r2SCAN-D4//ωB97X-D3(BJ) gives the gas-phase dissociation IrMeF2 → IrMeF + F (remark: not checked against measurements; a ground state's spin is unsure) a D_0 of 4.79 eV. r2SCAN meta-GGA predicts that fluorine segregated at the W(001)∥TiN(001) coincidence interface (area per solute 0.80 nm², supercell with 8:9 surface cells, rotation angle 45°, in-plane strains in TiN of -0.2% and -0.2%) (remark: this method missed its lab check; an idealized interface, with no sites tried inside the TiN) has a Rice-Wang ΔW_sep per solute, solute retained on the cleaved W surface (< 0 embrittling) of -2.04 eV and a change in work of separation per unit area (solute on the W fracture surface) of -0.41 J/m2. scalar-relativistic r2SCAN predicts that an isolated neutral Ca–Rh atom pair (lowest-lying state found, rV(r)/(Z_1Z_2) in atomic units) (remark: not checked against measurements) has a φ(r = 0.6 Å) of 0.0418, a φ(r = 0.7 Å) of 0.0285, a φ(r = 0.8 Å) of 0.0188, a φ(r = 0.9 Å) of 0.0124, a φ(r = 1 Å) of 0.00833 and a φ(r = 1.1 Å) of 0.00558. r2SCAN meta-GGA predicts that F_i defect in amorphous In-Ga-Zn oxide, cation ratio In:Ga:Zn = 1:2:1 (-1 charge state, F as fluoride coordinated to two Ga atoms at 1.90 and 2.10 Å) (remark: a learned potential made the glass) has a wavenumber of the highest harmonic normal mode of the defect in a frozen host of 429 cm-1 and a Bader charge on that F atom of -0.79 e. r2SCAN+rVV10 predicts that the reaction SiMe2(tBu)(NMe2) → C8H20NSi* + H* (by C-H scission, with the H going to the surface's N; SiMe2(tBu)(NMe2) = (tert-butyl)(dimethylamino)dimethylsilane) on clean TiN(100) surface (cell footprint 1.16 nm²) (remark: not checked against measurements) has a reaction energy from the separated reactants to the adsorbed products of -0.19 eV. r2SCAN+rVV10 gives hydroxylated anatase TiO2(001), with 4.7 terminal OH per nm², after adsorbing 0.8 HCl per nm² (1.28 nm² cell) (remark: a rebuilt layer, which a real surface needn't reach; from a provisional projection) a ⟨ICOHP⟩ of intact Ti–O back bonds, before modification, surface Ti sites taking up 1 added Cl of -3.85 eV and a ⟨ICOHP⟩ of intact Ti–O backbonds, after modification, surface Ti with 1 added Cl of -3.95 eV. r2SCAN meta-GGA gives Co on Ag's site in Ag in Fm-3m (remark: the same calculation in PBEsol missed its lab check) a diagonal component of the isotropic elastic dipole tensor, P11 = P22 = P33 (positive for lattice expansion) of -2.9 eV. harmonic transition-state theory on optB88-vdW//rev-vdW-DF2 predicts that the reaction CH3N(CH)CH3* → CH3N(CH)CH2* + H* on Cu(111) (remark: the same calculation in rev-vdW-DF2 missed its lab check on barriers) has a log10 k_fwd (s⁻¹) at 200 °C of 2.1, a log10 k_fwd (s⁻¹) at 300 °C of 3.8, a log10 k_fwd (s⁻¹) at 400 °C of 5.0 and a log10(k_rev/s⁻¹) at 300 °C, per site at unit coverages of 8.3. HSE06 hybrid DFT gives tetragonal Hf0.5Zr0.5O2 in P42/nmc with non-compensating O vacancies at 1.56% of the O sites (unstressed, disorder represented by a single Hf16Zr16O63 quasirandom cell) (remark: not checked against measurements) an ε∞ (mean) of 4.76. DD-r2SCAN predicts that F on O's site next to interstitial H in monoclinic HfO2 in P21/c (on the O site with 3 Hf neighbours at a mean 2.08 Å, net spin 1 μB at charge +1 and 0 μB at charge 0, in a metastable form at charge +1) (remark: one charge is never the lowest (negative U); one vibration describes it poorly; such barriers missed their lab check, and real ones can be far lower) has a classical activation energy for electron capture at charge +1, from the CC diagram of 0.38 eV and a ΔEb for e⁻ capture (Marcus), initial charge state +1 of 0.41 eV. optB88-vdW//r2SCAN+rVV10 predicts that the reaction Mo(CO)6 → Mo(CO)5* + CO at a full inhibitor layer of butanoic acid (bound by nPrCOOH + OH* → C4H7O2* + H2O; 3.4 per nm²) on non-crystalline SiO2 with 4.1 surface OH groups per square nanometer (cell footprint 1.45 nm²) (remark: not checked against measurements; one patch of a glass that a learned potential made; the slab has a lower form) has an apparent barrier (transition state vs. separated reactants) of 0.75 eV, an activation energy Ea referenced to the adsorbed state of 1.49 eV, a change in transition-state energy due to the inhibitor (inhibited − uninhibited, most favorable site on each) of 0.61 eV, a reaction energy from the separated reactants to the adsorbed products of 0.26 eV and a ΔE, separated reactants → separated products of 0.67 eV. r2SCAN + Boltzmann transport with a constant mean free path gives SrZnSi in P63/mmc (cell and coordinates from the r²SCAN meta-GGA) (remark: this method missed its lab check; the mean Hall coefficient's sign depends on the scattering that is assumed; may not be converged; the bands' parts of the mean Hall coefficient nearly cancel, so unequal scattering could change even its sign; so anisotropic that a polycrystal's value can lie far from the mean) an ordinary RH at 295 K (H ∥ a, low-field limit, negative if electron-like) of -21.8 ×10⁻¹⁰ m³/C, a low-field ordinary Hall coefficient RH at 295 K for B ∥ c of 3.74 ×10⁻¹⁰ m³/C and a direction-averaged ordinary low-field Hall coefficient RH at 295 K (negative for electrons) of -13.3 ×10⁻¹⁰ m³/C. LAK on r2SCAN geometries gives an In atom (bonded to 5 O; 3.78 Å from the defect) at interstitial H (charge -1; as H on metal; nearest metals In at 1.7 Å, Zn at 3.0 Å, Ga at 3.2 Å, Zn at 3.4 Å and Zn at 3.5 Å) in amorphous phase of InGaZnO4 (270 K/ps quench) (remark: such values missed their lab check, which had only other elements; a learned potential made the glass; usually not the lowest form at this charge) a ¹¹⁵In quadrupolar coupling constant C_Q of -231 MHz. rev-vdW-DF2 predicts that Ru(acac)2(CO)2 adsorbed on Ru(0001) precovered with 1.9 acac per nm² (1.59 nm² cell, acac: acetylacetonate) has a net QTAIM charge on the adsorbate of -1.33 e, a ΔΦ_ads of -0.75 eV and a highest harmonic vibrational frequency of the adsorbate of 3108 cm-1. transition-state theory on optB88-vdW//r2SCAN+rVV10 (no better than guessing on published processes) gives the initial uptake of MoO2Cl2 after the inhibitor (dimethylamino)trimethylsilane (100 Pa; a full layer wherever it stays) on bare Mo(110) versus 4H-SiC(0001), with one H on each top Si atom (precursor gas at 10 Pa) (remark: r2SCAN+rVV10 missed its lab check on sticking probabilities; first steps on ideal surfaces, not a film's selectivity; the limits are for a further step that takes 1 s or no time; this approach missed its lab check on selectivity; uptake on Mo(110) may be too high) a lower limit of log10 of the uptake rate on Mo(110) over that on H-terminated SiC (400 °C) of 11.0, a lower limit of log10 of the uptake rate on Mo(110) over that on H-terminated SiC (550 °C) of 9.8, a upper limit of log10 of the uptake rate on Mo(110) over that on H-terminated SiC (400 °C) of 12.5 and a upper limit of log10 of the uptake rate on Mo(110) over that on H-terminated SiC (550 °C) of 13.3. ωB97M-V without VV10//ωB97X-D3(BJ) predicts that gaseous ReBr (name: rhenium monobromide) (remark: not checked against measurements; a ground state's spin is unsure) has a static electronic polarizability (αxx + αyy + αzz)/3 of 10.8 Å³. CCSD(T)//PBE0-D3(BJ) gives the gas-phase reaction In(NH2)3 → In(NH2)2 + NH2 (remark: not checked against measurements) an enthalpy of bond dissociation at 298 K of 300.1 kJ/mol. r2SCAN+rVV10 predicts that intralayer Ni interstitial in free-standing monolayer 1T-PtSe2 (remark: not checked against measurements) has a binding energy of the free neutral atom to the sheet (positive if bound) of 2.84 eV. HSE06 ΔSCF gives an Al atom (bonded to 4 O at 1.72 to 1.84 Å; 2.1 Å from the defect's centre; 1.9 Å into the amorphous Al2O3 from the interface) at an O vacancy (charge 0; 0.1 Å into the amorphous In3GaZn2O8 from the interface) in a stack of amorphous Al2O3/amorphous In3GaZn2O8 heterostructure (remark: atoms' shifts narrowly missed their lab check; one small model of the interface; not converged with the cell's size; the frozen core made Al's shifts 12% off in test molecules) an Al 2p BE shift vs. the same atom without the defect of 0.49 eV. r2SCAN+rVV10 predicts that the reaction Cl* + H* → HCl(g) (recombinative desorption) at two neighbouring rebonded atoms at a step's foot (Si-Cl and Si-H) on otherwise clean Si(001)-2×1 with rebonded SB steps (4.73 nm² cell) (remark: a structure isn't fully relaxed; other bonds change too; the steps were kept buckled, though a level form with spins is lower in some methods) has a ZPE(separated products) − ZPE(initial state) of -0.09 eV. DFT (PBEsol) gives B3 (zinc blende) GaN containing 18.8 at.% substitutional Be (cation-site basis) and 6.25% compensating V_N (N-site basis) (unstressed, disorder represented by a single Ga39Be9N45 quasirandom cell) (remark: not checked against measurements) an energy relative to the wurtzite phase of 41.7 meV per formula unit. ωB97M-V/SMD//B3LYP-D4 with 12 explicit outer waters and a learned potential's vibrations gives the aqueous conversion of [CrCl(H2O)4]⁺ (square pyramidal, quintet) to [CrCl(H2O)5]⁺ (octahedral, quintet) (any H2O consumed or released counted as liquid water) (remark: not checked against measurements; unsure by about 10 kJ/mol) a standard Gibbs free energy change at 25 °C of 6.0 kJ/mol. r2SCAN+rVV10//rev-vdW-DF2 predicts that the loss of one Cl atom from adsorbed Al(CH3)3Cl to the Al/Sc-terminated Al3Sc(111) surface, leaving Al(CH3)3* and Cl* (remark: the same calculation in rev-vdW-DF2 missed its lab check; an adsorbate has partly split; the path may rise further; only an estimate, as no saddle converged) has an activation energy from the adsorbed reactant of 0.11 eV. r2SCAN+rVV10//rev-vdW-DF2 gives TiI4* ⟶ TiI3* + I* at the Al-terminated (110) facet of γ-phase TiAl (remark: the same calculation in rev-vdW-DF2 missed its lab check; the energy of spin polarization is rev-vdW-DF2's; an adsorbed state has a lower form, perhaps behind a barrier; DFT didn't follow the whole path; the slab's lower magnetic state isn't used) an activation energy from the adsorbed reactant of 0.11 eV. r2SCAN meta-GGA gives an added Tl atom in organosilicate glass (SiCOH), methyl-to-silicon ratio 2:3 (q = +1 e, averaged over the simulation cells) (remark: the glass is a bond-switching model) an atoms-in-molecules charge of Tl at the migration TS of 0.85 e, a total magnetic moment at the transition state of migration of 0 Bohr magnetons, a d_min(Tl–X), X = any atom, migration saddle point of 2.66 Å and a strain energy of the glass at the transition state of migration of 0.63 eV. RPBE predicts that silver solute at the Σ3[1-10](111) symmetrical tilt grain boundary in body-centered cubic molybdenum (one solute per 0.69 nm² of boundary area) (remark: only its sign in r2SCAN was checked against measurements) has a solute-induced change in the work of separation per solute atom in the Rice-Wang model, lowest-energy site on either fracture surface (negative = embrittling) of -1.16 eV. PBE0-D3(BJ)/SMD//B3LYP-D4 with no outer waters predicts that the reaction [Hf(OH)4(H2O)2] + NH3 ⇌ [Hf(NH3)(OH)4(H2O)] + H2O in aqueous solution (remark: not checked against measurements, and ωB97M-V/SMD's mean absolute error on binding constants is 8.1 log units) has a logarithm of the equilibrium constant (log_10 K) at 25 °C of 3.4. r2SCAN meta-GGA predicts that a Si₂Ge≡Ge• centre near the SiO2/relaxed Si0.5Ge0.5(001) interface (0.9 Å into the Si0.5Ge0.5 from interface 1, total charge 0, reaction: Ge• + H2 → Ge-H + H) (remark: one path at one site in one model; the released atom ends up bonded, not free; the same calculation in HSE06 missed its lab check) has an initial-state energy relative to the isolated neutral dangling bond and gas-phase H2 of 0.00 eV, a transition-state energy relative to the isolated neutral dangling bond and gas-phase H2 of 1.37 eV, an EFS relative to neutral DB + H2(g) of 0.17 eV and an energy of the separated products relative to the separated reactants of 1.37 eV. ωB97M-V//r2SCAN+rVV10 predicts that the reaction Al(CH3)3(g) → Al(CH3)2* + CH3* (dissociative adsorption; Al(CH3)2 goes to the P atom and CH3 to the In atom) at the two atoms of one dimer (bare In and bare P) on mixed-dimer (2×4) reconstruction of clean InP(001) (cell cross-section 2.77 nm² parallel to the surface) (remark: not checked against measurements) has an adsorption energy of the reactant before it reacts (negative values mean binding) of -1.15 eV and a reaction energy ΔE, separated reactants → product of -1.11 eV. r2SCAN meta-GGA predicts that an O atom (bonded to 3 In and 1 Zn; 3.61 Å from the defect) at an O vacancy holding two H (charge 0; as two H on metals; the missing O was bonded to 2 In and 1 Zn; nearest metals Zn at 1.9 Å, In at 2.0 Å, In at 2.1 Å, In at 3.1 Å and In at 3.4 Å) in a-In-Zn-O (cation ratio In:Zn = 1:1) (remark: such values missed their lab check; a learned potential made the glass; includes a lasting rearrangement of the glass) has a ¹⁷O quadrupole coupling constant (C_Q) of 1.80 MHz and a quadrupolar asymmetry of 0.24. RPBE//r2SCAN+rVV10 predicts that the reaction N-SiH2I* + NH2 → N-SiHI* + NH3 (hydrogen abstraction by a radical; following N-H* + SiH2I2 → N-SiH2I* + HI; the grafted Si is bonded to one NH of the surface) on β-Si3N4(0001) with 6.0 NH2 and 6.0 NH per nm² (1.50 nm² cell) (remark: not checked against measurements) has an E(separated products) − E(separated reactants) of -1.08 eV, a pre-desorption reaction energy E_rxn (vs. separated reactants) of -1.06 eV and an energy change on desorption of the product molecule (adsorbed → gas) of -0.02 eV. transition-state theory on r2SCAN+rVV10 gives the reaction Mo(NtBu)2(NMe2)2 → Mo(NtBu)(NMe2)2* + NtBu* (Mo(NtBu)2(NMe2)2 = bis(tert-butylimido)bis(dimethylamido)molybdenum) at a full inhibitor layer of ethanol (bound by EtOH → C2H5O* + ½ H2; 6.7 per nm²) on clean W(110) (1.48 nm² supercell, gas pressure 10 Pa) (remark: not checked against measurements; a structure isn't fully relaxed; from a constrained structure, not a true saddle; its electronic state is in doubt; the inhibitors move aside, over an unknown barrier; with estimated vibrations) a log10 of the prefactor of the reaction from the adsorbed state in s⁻¹ at 250 °C of 9.2 and a log10(k/s⁻¹) from the adsorbed state at 250 °C of -65.0.